{"formula": "single adatom of Ru on the Cu(100) substrate capped with one pseudomorphic Co layer", "xc": "GGA-PBEsol", "remark": "the same calculation in r2SCAN+rVV10 missed its lab check on metal adatoms; the adatom is metastable, as it's lower once it enters or rearranges the surface; the added element's arrangement is assumed", "adsorption energy relative to the free atom (negative = bound) [eV]": -6.613}
{"formula": "hcp Ru (10-12)[1-210] symmetric tilt grain boundary containing Zr", "case": "substituted for the most compressed Ru atom, one solute atom per 0.69 nm² of grain boundary", "xc": "r²SCAN", "remark": "this method missed its lab check", "segregation energy relative to a substitutional site in bulk Ru (negative = favorable segregation) [eV]": 0.21}
{"formula": "aqueous-phase scission of the gallium–phosphorus bond in Ga(OH)2(H2O)-PH2 (a molecular model for GaP) by HF", "case": "1 further explicit water, etchant at 1 mol/L, a path on which the metal first binds the new group", "xc": "LC-ωPBE-D3(BJ)/SMD//B3LYP-D4", "remark": "this method missed its lab check; the change with temperature is unreliable; the metal has fewer neighbors than in many solids, so may react far more easily than its film; the metal may hold too few waters; ωB97M-V's barriers on metals are below measured ones", "log10 of the Eyring rate constant per bond (s⁻¹) at 80 °C and 1 M etchant": 4.6}
{"formula": "OH-terminated amorphous Al2O3 (7.2 OH nm⁻²)", "case": "MoCl5 adsorbed on a full inhibitor layer of 1,2,4-triazole (bound by triazole + OH* → C2H2N3* + H2O; 2.7 per nm²), less one molecule per cell,, 1.11 nm² of surface per supercell", "xc": "optB88-vdW//r2SCAN+rVV10", "remark": "not checked against measurements; includes a rearrangement of the surface; one patch of a glass that a learned potential made; the slab has a lower form", "adsorption energy of the intact molecule, negative when bound [eV]": -1.84}